Formula, Symmetry, Case, Method, Bader charge of the S atom in charge state 0 [e]
BiSbTe3, "P2/m, No. 10", "S_Te center, ordered alloy, 2n site with mixed 1 Sb / 2 Bi coordination, mean neighbour distance 3.04 Å", r2SCAN+rVV10, -0.83